Q: What does DFT-r2SCAN give for HfZrS (P3m1, no. 156)?
A: The mean Bader charge (Hf) is 0.65 e, the mean Bader charge (Zr) is 0.88 e and the mean Bader charge (S) is -1.52 e.

Task: estimate the DFT-r2SCAN result for Mg4PdPt2Au (R-3m, no. 166).
Answer: mean Bader charge (Mg) 1.62 e, mean Bader charge (Pd) -1.22 e, mean Bader charge (Pt) -1.92 e and mean Bader charge (Au) -1.41 e

Q: What does DFT-r2SCAN give for Y3PdAl3Ge2 (P-62m, no. 189)?
A: The mean Bader charge (Y) is 1.58 e, the mean Bader charge (Pd) is -2.88 e, the mean Bader charge (Al) is 0.86 e and the mean Bader charge (Ge) is -2.22 e.

Task: estimate the DFT-r2SCAN result for Ca2PdSn8 (P4/mmm).
Answer: mean Bader charge (Ca) 1.34 e, mean Bader charge (Pd) -0.71 e and mean Bader charge (Sn) -0.25 e

Task: estimate the DFT-r2SCAN result for Mg2Si (Pnma).
Answer: mean Bader charge (Mg) 1.55 e and mean Bader charge (Si) -3.10 e

Q: What does DFT-r2SCAN give for CaMg2FeH8 (P-3m1, no. 164)?
A: The mean Bader charge (Ca) is 1.54 e, the mean Bader charge (Mg) is 1.68 e, the mean Bader charge (Fe) is 0.09 e and the mean Bader charge (H) is -0.62 e.

Task: estimate the DFT-r2SCAN result for Ca2NiCu3Sn4 (P-4m2, no. 115).
Answer: mean Bader charge (Ca) 1.42 e, mean Bader charge (Ni) -0.49 e, mean Bader charge (Cu) -0.46 e and mean Bader charge (Sn) -0.25 e

Q: What does DFT-r2SCAN give for RhPtZn (Pm)?
A: The mean Bader charge (Rh) is -0.11 e, the mean Bader charge (Pt) is -0.50 e and the mean Bader charge (Zn) is 0.61 e.